[r²SCAN] Am1 H8 K1 N4 (No. 15): effective density of states at the valence band edge at room temperature = 3e+20 cm^-3, spacing between the uppermost valence band and the next one of like spin = 0.07 eV, absolute energy difference between the majority- and minority-spin VBMs = 1.75 eV
[r²SCAN] Ca-Rh-Ga-Sn compound Ca₂Rh₂GaSn₃ (No. 8): elastic constant C46 = 2.8 GPa
[r2SCAN+rVV10] Au1 F8 H2 Rb1 (No. 12): E_form = -1.68 eV/atom
[r2SCAN+U] F5 Ni1 Sb1 (No. 2): nickel 3d occupation number per atom = 8.1, band center ε_3d − E_VBM of occupied Ni states = -1.98 eV, antimony 5s occupation number per atom = 1.7, band center ε_5s − E_VBM of occupied Sb states = -5.26 eV, antimony 5p occupation number per atom = 1.1, band center ε_5p − E_VBM of occupied Sb states = -3.93 eV